Calculated properties

Compound  Symmetry  Method  Result
Ba8P5At  I-4, no. 82  r²SCAN+rVV10  hole mass (in the ab plane) 1.6 m_e; hole mass (along c) 0.58 m_e
C9H10N2O4S  P21, no. 4  r²SCAN+rVV10  hole mass (along b) 1.1 m_e; hole mass (along a) 7.9 m_e
Rb2Pu2O5  P4/mmm  r2SCAN  hole mass (in the ab plane) 2.2 m_e
MgMnO(PO4)  Cc, no. 9  r²SCAN+U  hole mass (along c) 1.2 m_e
Mg2(SO3)(SO4)  P-1, no. 2  r2SCAN  hole mass (at 21° from b) 5.4 m_e; hole mass (at 23° from [1−10]) 10 m_e; hole mass (at 4° from the normal to the ab plane) 48 m_e
UNF  P4/nmm, no. 129  r2SCAN  hole mass (in the ab plane) 13 m_e
CaSnI4  P2/m, no. 10  r²SCAN+rVV10  hole mass (at 18° from the normal to the ab plane) 0.57 m_e; hole mass (along b) 2.0 m_e; hole mass (at 18° from a) 3.0 m_e
stibioclaudetite (SbAsO3)  P21/c  r²SCAN+rVV10  hole mass (along b) 2.1 m_e; hole mass (at 9° from the normal to the ab plane) 3.3 m_e; hole mass (at 9° from a) 8.4 m_e